A Zn atom (neighbours O at 1.97, 2.05, 2.05 and 2.09 Å; H at 1.72 Å; nearest metal In at 2.91 Å; 1.72 Å from the defect) at interstitial H (charge -1; as H on metal; nearest metals Zn at 1.7 Å, In at 1.8 Å, Zn at 2.8 Å, In at 2.8 Å and Ga at 2.9 Å) in amorphous InGaZnO₄ was studied in LAK ΔSCF on r2SCAN geometries (remark: not checked against measurements; a learned potential made the glass; usually not the lowest form at this charge; without the cell's charged background, about 0.2 eV higher per unit of positive charge), where its ΔBE(Zn 2p) relative to the Zn mean in the defect-free film equals -0.16 eV. Within LAK ΔSCF on r2SCAN geometries, a Zn atom (neighbours O at 1.87, 1.91, 1.99 and 2.15 Å; nearest metal Ga at 3.10 Å; 1.85 Å from the defect) at an O vacancy (charge +2; the missing O was bonded to 1 In, 1 Ga and 2 Zn; nearest metals Zn at 1.9 Å, Ga at 2.0 Å, In at 2.0 Å, Zn at 2.7 Å and Zn at 3.7 Å) in a-In–Ga–Zn–O with cation ratio In:Ga:Zn = 2:1:1 (remark: not checked against measurements; a learned potential made the glass; includes a lasting rearrangement of the glass; without the cell's charged background, about 0.2 eV higher per unit of positive charge) is found to have a ΔBE(Zn 2p) relative to the Zn mean in the defect-free film of 0.24 eV.